Q: What does r2SCAN on HSE06 geometries give for a beryllium dopant on a boron site complexed with a nitrogen vacancy in h-BN (#194) (at the measured lattice, charge +1, spin 1/2, about Cs symmetry, nucleus: B with 3 N at 1.43 to 1.48 Å, 2.38 Å from the atom with the most spin, mean of 2 alike) (remark: this charge is never the stable one; in a test radical the isotropic part was over 25% off the all-electron value)?
A: The ¹¹B isotropic HFCC is 11.4 MHz and the A_dip(¹¹B) (A∥ = A_iso + 2A_dip) is 1.47 MHz.